First-principles data

DFT-PBEsol predicts that Ru diffusion along the Σ5 twist grain boundary on the (001) plane of fcc Rh (remark: the same calculation in r2SCAN missed its lab check; may depend on the cell's width; not relaxed in its magnetic state) has an activation energy in the easiest direction minus the bulk value of -2.17 eV and a ΔQ + E_seg for the direction of lowest activation energy, with ΔQ = Q_gb − Q_bulk of -2.24 eV.